First-principles data

When CaAu5 (F-43m) (-2% biaxial strain in the (111) plane) is calculated with CHGNet 0.3.0 (machine-learned potential), the strain energy per atom is 4.479 meV/atom and the average of the two in-plane principal stresses (tension taken as positive) is -2.114 GPa.
When sodium nickel oxide (Na<sub>2</sub>NiO<sub>2</sub>) (P-3m1, No. 164) is calculated with PBE+U, the highest spin moment of any atom is 1.625 μ_B.
We ran DFT (PBEsol) on Al<sub>2</sub>Hf<sub>4</sub>CN (P-3m1, No. 164) (+0.5% biaxial strain parallel to (0001)) and found that its volume per atom is 16 A^3/atom.
When MnPtNi2 (P2/m) is calculated with SevenNet-0 (machine-learned potential), the volume per atom is 13 A^3/atom.
We ran PET-MAD-S 1.6 (machine-learned potential) on gallium aluminum phosphide (Ga<sub>2</sub>AlP<sub>3</sub>) (P3m1, No. 156) and found that its volume per atom is 20 A^3/atom.
We ran r2SCAN meta-GGA on hafnium titanium vanadium silicide (HfTi<sub>2</sub>VSi<sub>4</sub>) (Pmmm, No. 47) and found that its density of states within about 0.2 eV of the Fermi energy is 0.542 states/eV per atom.
When LiPdSn<sub>2</sub> intermetallic (Fm-3m, No. 225) is calculated with MACE-MPA-0 (machine-learned potential), the lowest optical phonon frequency at Γ (imaginary shown as negative) is 56.30 1/cm.
When Si<sub>4</sub>C (Cm, No. 8) (+0.5% biaxial strain parallel to (0001)) is calculated with PET-OMAD-S (machine-learned potential), the volume per atom is 16 A^3/atom.